Relaxed structures from a DFT study of these cases:
- bulk wurtzite Al0.67Sc0.33N; ordered alloy with zigzag chains of the rarer cation, stress-free
- bulk rock-salt TiN; stress-free
- a shorted capacitor of wurtzite Al0.67Sc0.33N (0001) between Ti-ended TiN(111) electrodes; 8 cation planes thick, ordered alloy with zigzag chains of the rarer cation, rock-salt TiN strained to fit the film, abrupt single-domain model

They can include metastable forms, forms that only their symmetry keeps from distorting, and reference structures, such as a clean host or a free molecule. Many lattices were held, and may come from another functional. Learned potentials proposed many of the starting structures, and made any amorphous part.

A periodic stack of film and electrode (32 Al, 71 N, 16 Sc and 32 Ti atoms), relaxed in r2SCAN+rVV10 with its third lattice vector free:
151
Lattice="5.6364 0 0 0 9.8101 0 0.186 -4.8849 30.0358" pbc="T T T"
N 2.966 1.864 1.746
N 2.966 7.956 1.746
N 0.154 3.067 1.752
N 0.151 6.75 1.753
Sc 2.013 0.006 2.148
N 2.677 4.91 2.121
N 5.489 0.004 2.168
Sc 4.805 4.909 2.205
Al 4.695 1.73 2.423
Al 1.889 3.218 2.444
Al 1.887 6.602 2.443
Al 4.694 8.088 2.423
N 4.614 1.819 4.29
N 1.805 3.099 4.303
N 1.803 6.721 4.302
N 4.612 7.999 4.29
N 2.058 0.005 4.442
N 4.9 4.909 4.447
Sc 5.607 0.004 4.497
Sc 2.798 4.91 4.726
Al 2.848 1.669 4.894
Al 0.038 3.237 4.9
Al 0.036 6.581 4.899
Al 2.846 8.151 4.893
N 2.926 1.758 6.775
N 0.114 3.1 6.777
N 0.113 6.719 6.776
N 2.925 8.063 6.775
N 2.697 4.911 6.91
Sc 1.945 0.006 7.286
Sc 4.777 4.91 7.291
Al 4.688 1.695 7.4
Al 1.899 3.24 7.385
Al 1.898 6.582 7.385
Al 4.687 8.125 7.399
N 4.641 1.762 9.261
N 1.825 3.133 9.255
N 1.825 6.687 9.255
N 4.641 8.057 9.26
N 2.024 0.005 9.377
N 4.869 4.91 9.411
Sc 2.788 4.91 9.84
Sc 5.599 0.005 9.896
Al 2.844 1.676 9.882
Al 5.679 3.234 9.882
Al 5.679 6.586 9.882
Al 2.845 8.144 9.882
N 2.928 -1.761 11.749
N 2.928 1.772 11.748
N 0.109 3.129 11.749
N 0.109 6.693 11.748
N 5.527 0.005 11.992
N 2.703 4.911 11.957
Al 4.703 -1.688 12.414
Sc 1.984 0.006 12.397
Al 4.702 1.7 12.413
Al 1.887 3.218 12.399
Sc 4.798 4.911 12.357
Al 1.887 6.603 12.398
N 4.615 -1.793 14.273
N 4.615 1.806 14.272
N 1.8 3.112 14.262
N 1.801 6.711 14.261
N 2.059 0.007 14.495
N 4.879 4.911 14.464
Sc 5.576 0.006 14.824
Sc 2.765 4.912 14.809
Al 2.851 -1.687 14.944
Al 2.852 1.7 14.943
Al 5.671 3.225 14.932
Al 5.672 6.597 14.932
N 2.92 -1.801 16.814
N 2.921 1.815 16.813
N 5.739 3.111 16.805
N 0.104 6.714 16.804
N 5.447 0.009 16.884
N 2.635 4.914 16.869
Al 4.702 -1.648 17.443
Sc 1.917 0.008 17.395
Al 4.702 1.664 17.447
Al 1.882 3.266 17.441
Sc 4.733 4.913 17.396
Al 1.882 6.56 17.445
Ti 0.505 -2.465 20.011
Ti 3.335 -2.426 20.01
Ti 4.78 0.002 19.971
Ti 3.323 2.44 20.008
Ti 0.517 2.48 20.012
Ti 1.961 4.907 19.976
Ti 1.937 0.006 20.168
Ti 4.755 4.911 20.167
N 1.921 -1.643 21.241
N 4.748 -1.623 21.226
N 0.512 0.838 21.235
N 3.363 0.824 21.236
N 1.93 3.282 21.227
N 4.739 3.262 21.241
N 0.544 5.729 21.237
N 3.331 5.743 21.235
Ti 1.931 -3.263 22.471
Ti 4.75 -3.253 22.481
Ti 0.512 -0.808 22.476
Ti 3.348 -0.812 22.479
Ti 4.749 1.641 22.471
Ti 1.932 1.653 22.481
Ti 0.53 4.094 22.479
Ti 3.33 4.097 22.477
N 0.52 -2.443 23.772
N 3.337 -2.446 23.778
N 1.931 0.008 23.772
N 4.748 0.009 23.764
N 0.519 2.459 23.778
N 3.339 2.462 23.772
N 1.929 4.914 23.765
N 4.749 4.913 23.773
Ti 1.922 -1.63 25.053
Ti 4.747 -1.618 25.066
Ti 0.51 0.815 25.065
Ti 3.345 0.822 25.066
Ti 1.928 3.286 25.066
Ti 4.741 3.274 25.053
Ti 0.526 5.727 25.067
Ti 3.328 5.721 25.066
N 1.945 -3.269 26.315
N 4.737 -3.262 26.273
N 0.505 -0.822 26.307
N 3.335 -0.779 26.291
N 1.919 1.643 26.272
N 4.763 1.637 26.316
N 0.517 4.125 26.292
N 3.323 4.084 26.305
Ti 0.514 -2.472 27.477
Ti 3.348 -2.384 27.477
Ti 1.913 0.012 27.474
Ti 3.329 2.436 27.476
Ti 0.531 2.523 27.481
Ti 4.729 4.916 27.478
Ti 4.755 0.01 27.551
Ti 1.936 4.914 27.555
N 4.73 -3.107 29.146
N 1.904 -1.75 29.114
N 1.908 1.792 29.139
N 4.725 3.147 29.122
N 4.971 0.022 29.813
N 2.149 4.929 29.849
Al 2.969 -3.208 29.925
Al 5.789 -1.643 29.935
Al 5.794 1.684 29.933
Al 2.963 3.252 29.927
Sc 2.9 0.024 29.966
Sc 5.704 4.929 29.966
